| Compound | Space group | Functional | Remark | Result |
|---|---|---|---|---|
| Ir2 Nb2 Pr1 | I4/mmm | r²SCAN | - | formation energy per atom -0.63 eV atom⁻¹ |
| beta-NiAl(110) | - | r²SCAN | on (110), nearest to Ni | E_a(H2(g) dissociative adsorption, r2SCAN) 0.221 eV |